Simulation summary

1. rhombohedral Al₇Mo₆ (R3̄m): DFT (PBEsol) volume 14.7 A^3/atom
2. trigonal NaPSeTe (P3m1), under 4.5 GPa pressure: PBE+D3 volume 28.1 A^3/atom